First-principles data

compound & space group & functional & result \\
\hline
Ni3Sn & No. 139 & SCAN+rVV10 & DOS within ~0.2 eV of E_F 0.635 states/eV per atom; avg. Fermi velocity v_F 4.002 10⁵ m/s \\
Pd6GeSi2 & No. 174 & AM05 & DOS within ~0.2 eV of E_F 0.208 states/eV per atom \\
CdLaYAl & F-43m & SCAN & DOS within ~0.2 eV of E_F 0.740 states/eV per atom; avg. Fermi velocity v_F 3.473 10⁵ m/s \\
ZrNiAuAl & No. 187 & r2SCAN+rVV10 & DOS within ~0.2 eV of E_F 0.449 states/eV per atom \\